CrInTe4 (P2/m) | LDA | near-Fermi-level density of states (DOS, window half-width ≈ 0.4 eV): 0.527 states/eV per atom | maximum atom-resolved spin moment: 2.542 μB
Co3PtSe4S4 (C2/m), on the lattice of Co3NiSe4S4 | HSE06 | near-Fermi-level density of states (DOS, window half-width ≈ 0.4 eV): 0.338 states/eV per atom
Ti3VAl2N2 (P-3m1) | r2SCAN | near-Fermi-level density of states (DOS, window half-width ≈ 0.4 eV): 0.463 states/eV per atom
TaNbNi2Si2 (Pmn2_1), at 4 GPa | vdW-DF-cx | near-Fermi-level density of states (DOS, window half-width ≈ 0.4 eV): 0.582 states/eV per atom
Nb2WReTe8 (Pmm2) | r²SCAN+rVV10 | near-Fermi-level density of states (DOS, window half-width ≈ 0.4 eV): 0.507 states/eV per atom | modulus of rigidity (Hill average): 26.93 GPa | aggregate Young's modulus Y (VRH): 65.82 GPa | Voigt-Reuss-Hill Poisson ratio ν_VRH: 0.222
La5Nb2O12 (C2/m), +1.5% uniaxial strain along [100] | r2SCAN | near-Fermi-level density of states (DOS, window half-width ≈ 0.4 eV): 0.105 states/eV per atom | elastic strain energy: 1.723 meV per atom | stress along the uniaxial loading direction (positive for tension): 2.488 GPa
Ti6Al3C2N (P6_322), -0.75% biaxial strain in the (0001) plane | r2SCAN | near-Fermi-level density of states (DOS, window half-width ≈ 0.4 eV): 0.400 states/eV per atom | elastic strain energy: 1.946 meV per atom | mean biaxial stress (tension positive): -2.529 GPa
BaPbTiNbO6 (I4/mmm), at 4.5 GPa | PBEsol | near-Fermi-level density of states (DOS, window half-width ≈ 0.4 eV): 0.222 states/eV per atom
W2CoPt9 (P4/mmm) | LDA (VWN) | near-Fermi-level density of states (DOS, window half-width ≈ 0.4 eV): 1.144 states/eV per atom | degree of spin polarisation around EF: -32.99 % | maximum atom-resolved spin moment: 1.817 μB
CrGa (Pm-3m) | r2SCAN | near-Fermi-level density of states (DOS, window half-width ≈ 0.4 eV): 0.357 states/eV per atom | modulus of rigidity (Hill average): 33.45 GPa | aggregate Young's modulus Y (VRH): 90.02 GPa | maximum atom-resolved spin moment: 3.659 μB | Voigt-Reuss-Hill Poisson ratio ν_VRH: 0.346
HfZr2VN4 (Cm), +0.75% uniaxial strain along [100] | HSE06 | near-Fermi-level density of states (DOS, window half-width ≈ 0.4 eV): 0.187 states/eV per atom | maximum atom-resolved spin moment: 1.899 μB
NbMn2Ga (Fm-3m), no spin | HSE06 | near-Fermi-level density of states (DOS, window half-width ≈ 0.4 eV): 1.288 states/eV per atom | E − EFM (FM-initialized reference): 1867 meV per Mn atom
B2 CoSi, spins alternating (110) planes | HSE06 | near-Fermi-level density of states (DOS, window half-width ≈ 0.4 eV): 0.254 states/eV per atom | maximum atom-resolved spin moment: 0.322 μB
MoW5Ir4Ni2 (Cm) | LDA | near-Fermi-level density of states (DOS, window half-width ≈ 0.4 eV): 0.761 states/eV per atom
VMoS3Se (P3m1) | HSE06+D3(BJ) | near-Fermi-level density of states (DOS, window half-width ≈ 0.4 eV): 0.088 states/eV per atom | degree of spin polarisation around EF: -32.62 % | maximum atom-resolved spin moment: 1.035 μB
Co2PdPtMn8 (C2/m), on the lattice of Co2PdPtNi8 | r2SCAN | near-Fermi-level density of states (DOS, window half-width ≈ 0.4 eV): 0.984 states/eV per atom | degree of spin polarisation around EF: 34.89 % | maximum atom-resolved spin moment: 3.038 μB
TaNb3W2Mo6 (Immm), at 12 GPa | LAK | near-Fermi-level density of states (DOS, window half-width ≈ 0.4 eV): 0.453 states/eV per atom
InLiO (Pmmm), at 2.5 GPa | LDA | near-Fermi-level density of states (DOS, window half-width ≈ 0.4 eV): 0.171 states/eV per atom
W4ReMo3Sn4 (Amm2), +1.5% biaxial strain in the (100) plane | r²SCAN+SOC | near-Fermi-level density of states (DOS, window half-width ≈ 0.4 eV): 0.405 states/eV per atom
Cu2ZnSnSeTe3 (Ama2) | PBEsol | near-Fermi-level density of states (DOS, window half-width ≈ 0.4 eV): 0.167 states/eV per atom
Sn5C (Fmmm) | SG4 | near-Fermi-level density of states (DOS, window half-width ≈ 0.4 eV): 0.322 states/eV per atom
CdSnAs2 (Pmn2_1) | MS-PBEl | near-Fermi-level density of states (DOS, window half-width ≈ 0.4 eV): 0.088 states/eV per atom
GeSi9C2 (P3m1), on the lattice of SnSi9C2 | rMS-RPBEl | near-Fermi-level density of states (DOS, window half-width ≈ 0.4 eV): 0.101 states/eV per atom
Mo2Re2S5TeSe2 (Pm), +1% uniaxial strain along [100] | r²SCAN+D3(BJ) | near-Fermi-level density of states (DOS, window half-width ≈ 0.4 eV): 0.414 states/eV per atom | elastic strain energy: 0.825 meV per atom | stress along the uniaxial loading direction (positive for tension): 1.253 GPa